Simulation summary

HSE06 hybrid DFT run on rhombohedral Cu4NaP3 (space group R-3m) (remark: without LO-TO splitting) finished: highest Γ-point phonon frequency = 310 1/cm